Computed values

1. Al4GeO8 (space group C2/m), neutral O vacancy, site 4i at 0.17 0 0.22, O-rich: r2SCAN unrelaxed defect formation energy 6.51 eV, total magnetic moment change ΔM 0.0 Bohr magnetons
2. Cu1 Pd1 Sc2 (space group P4/mmm), (001) face, terminated by a half layer of Pd over Sc: r2SCAN shift of the outer Pd atoms toward the vacuum, relative to the slab midplane -0.33 Å
3. Pt1 Se1 Tl1 (space group C2/m): r2SCAN+rVV10 volume per atom 24.6 Å^3/atom
4. F6 Li1 Sb1 (space group R-3), point defect Si_Sb: DD-RSH-CAM (+/0) thermodynamic transition level above the valence band edge 5.35 eV, donor ionization energy (+/0) 7.29 eV, acceptor ionization energy (0/−) 5.59 eV, (0/−) thermodynamic transition level below the conduction band edge 7.05 eV